With r2SCAN, we obtain for hexagonal ordered Zr0.5Ti0.5Sb0.5As0.5 (space group P-6m2) an absolute value of the nuclear quadrupole coupling constant of titanium of 8.87 MHz, a highest zero-field quadrupole resonance frequency of the Ti nuclei of 1.90 MHz, a V_zz at the As nucleus of 2.37 ×10²¹ V/m², an electric field gradient asymmetry η at the arsenic nucleus of 0.00, an absolute value of the nuclear quadrupole coupling constant of arsenic of 17.8 MHz and a highest zero-field quadrupole resonance frequency of the As nuclei of 8.90 MHz.

With r2SCAN+rVV10, we obtain for CaAg4Cl6 (space group Cm) an effective mass of electrons of 0.37 mₑ.

Calculations on tetragonal NaBiCu2O4 (space group P4/nmm) with r2SCAN+U yield an E_f of -1.15 eV atom⁻¹.

Calculations on monoclinic BiTeO4 (space group C2) with r2SCAN yield a B/G ratio of 2.18, a longitudinal sound velocity of 4.08 km/s, a shear-wave speed c_s of 2.17 km/s, an average acoustic velocity of 2.43 km/s, a Debye temperature (Θ_D) of 300 K and a minimal lattice thermal conductivity (k_min) of 0.81 W/mK.

Calculations on Pd2O3 (space group Cmmm) with r2SCAN yield an E_f of -0.51 eV atom⁻¹.

Calculations on CsRbTlF3 (space group P21/m) with r2SCAN yield a theoretical lowest direct bandgap of 3.97 eV and a theoretical E_gap with SO coupling of 3.69 eV.

Calculations on Fe3NiAl4 (space group P2/m) with r2SCAN yield an intraband plasma frequency of 2.32 eV, a √⟨v_F²⟩ of 2.54 ×10⁵ m/s, a bulk resistivity × electron mean free path of 25.4 ×10⁻¹⁶ Ω m², a lowest Drude plasma frequency of 2.15 eV, an ω_p,max of 2.62 eV and a ρ_0λ along the best axis of 20.7 ×10⁻¹⁶ Ω m².

With r2SCAN, we obtain for hexagonal Sc3RhIn3Sn2 (space group P-62m) a B_0 of 82 GPa.

With r2SCAN, we obtain for monoclinic Sc2Pt2Al (space group C2/c) an unscreened Drude plasma frequency ħω_p of 3.14 eV, a lowest principal unscreened plasma frequency of 2.25 eV, a lowest bulk plasmon energy of 12.27 eV, a −Re(ε)/Im(ε) at a wavelength of 633 nm of 0.10, a solar absorptance of an opaque sample of 44 % and a visible light transmittance of a 10 nm film of 32 %.

With r2SCAN, we obtain for monoclinic Hf2CoGe2 (space group C2/m) a theoretical E_gap with SO coupling of 0.00 eV.

With r2SCAN, we obtain for rhombohedral Ba2NH (space group R-3m) a hole effective mass in the ab plane of 1.4 mₑ and a hole effective mass along c of 1.3 mₑ.

Calculations on trigonal YSc3C2S2 (space group P3m1) with r2SCAN shifted to the HSE06 gap yield a theoretical absorption onset energy minus bandgap of 0.72 eV, a direct absorption onset at α = 10 μm⁻¹ of 1.36 eV, an optical absorption coefficient for vertical transitions at a wavelength of 589 nm of 18 per μm and a theoretical maximum power conversion efficiency of a 0.5 μm thick solar cell from direct absorption of 7.8 %.

With r2SCAN, we obtain for YRu2Zn2B (space group P4/mmm) an ε′(633 nm) of 6.0 and an imaginary part of the dielectric function at 633 nm of 15.

With r2SCAN+rVV10, we obtain for monoclinic Pd2ZrSe3 (space group P21/m) an interband contribution to ε_2 at 0.5 eV of 33, an interband contribution to ε_2 at 0.75 eV of 17, an interband contribution to ε_2 at 1 eV of 9.9, an interband contribution to ε_2 at 1.25 eV of 7.1, an interband contribution to ε_2 at 1.5 eV of 5.3 and an interband contribution to ε_2 at 2 eV of 5.1.

With r2SCAN, we obtain for cubic LuRhF6 (space group Fm-3m) a ΔE_hull of 72 meV/atom, an atomisation energy per atom of 4.91 eV atom⁻¹ and a density ρ of 4.76 g/cm^3.

With r2SCAN, we obtain for orthorhombic Mo5Mn (space group Cmmm) an average volume of molybdenum atoms by Bader partitioning of 15.9 Å³ and an average volume of manganese atoms by Bader partitioning of 12.2 Å³.